Simulation summary

lanthanum yttrium selenide (La5Y3Se8) (R-3m) by r2SCAN+rVV10 → reflectance (λ = 450 nm) 16 %, reflectance (λ = 550 nm) 34 %, reflectance (λ = 633 nm) 50 %, reflectance (λ = 650 nm) 55 %
scandium indium vanadium oxide (ScIn2VO6) (R3) by r2SCAN+U → electric field gradient Vzz at Sc 1.17 ×10²¹ V/m², quadrupole asymmetry parameter for scandium 0.00, magnitude of the Sc quadrupole coupling constant 6.21 MHz, highest Sc NQR frequency 1.33 MHz, electric field gradient Vzz at V 8.50 ×10²¹ V/m², quadrupole asymmetry parameter for vanadium 0.01
La4SnSb2Te (I-4m2) by r2SCAN+rVV10 → incompressibility 56 GPa
CuNiFe4O8 (C2/m) by r2SCAN+U → conduction-band effective mass at 11° from the a axis 1.8 m_0, b-axis electron effective mass 5.4 m_0, conduction-band effective mass at 11° from the normal to the (001) plane 12 m_0
yttrium palladium silicide (Y2PdSi3) (Imm2) by r2SCAN meta-GGA → reflectance (λ = 450 nm) 48 %, reflectance (λ = 550 nm) 45 %, reflectance (λ = 633 nm) 46 %, reflectance (λ = 650 nm) 47 %
rhodium selenide (Rh2Se) (Cmcm) by r2SCAN+rVV10 → elastic stiffness C44 18.1 GPa, elastic stiffness C55 114 GPa, elastic stiffness C66 20.1 GPa
Mn5Sb(PO4)6 (P1) by r2SCAN+U → ⟨q_Bader⟩(Mn) 1.85 e, ⟨q_Bader⟩(Sb) 3.25 e, ⟨q_Bader⟩(P) 3.90 e, ⟨q_Bader⟩(O) -1.49 e
strontium indium germanide (Sr3In2Ge) (Cmcm) by r2SCAN meta-GGA → volume per atom 34 Å3/atom
Eu2GeS4 (P21/m) by HSE06 hybrid DFT → calculated energy band gap 1.9 eV
TiPt6Sb (P4/mmm) by r2SCAN meta-GGA → elastic stiffness C11 299 GPa, elastic stiffness C12 196 GPa, elastic stiffness C13 184 GPa, elastic stiffness C33 278 GPa, elastic stiffness C44 35.2 GPa, elastic stiffness C66 87.6 GPa
Co2As2O7 (P-1) by HSE06 hybrid DFT → calculated energy band gap 3.4 eV
Al4GeO8 (C2/m) by r2SCAN meta-GGA → ⟨q_Bader⟩(Al) 2.58 e, ⟨q_Bader⟩(Ge) 2.58 e, ⟨q_Bader⟩(O) -1.61 e
C10H8N4O2 (P-1) by r2SCAN+rVV10 → average electron effective mass 8.60 m_0
C8H10O3 (P-1) by HSE06 hybrid DFT → calculated Eg (direct) 4.49 eV, calculated band-gap energy (incl. SOC) 4.41 eV
Pd3AuSb (C2/c) by r2SCAN meta-GGA → nearest-neighbour bond length d(Pd–Sb) 2.70 angstrom, nearest-neighbour bond length d(Pd–Au) 2.75 angstrom
rubidium silver tantalum chloride (RbAg2TaCl8) (P-1) by r2SCAN+rVV10 → volume per atom 25 Å3/atom